Crystal, Space group, System, Method, Remark, Formation energy [eV/atom]
Ru₂TiTa, Pmma, "(1,1) superlattice", HSE06, doubtful: it includes the strain energy of another functional's geometry, -0.37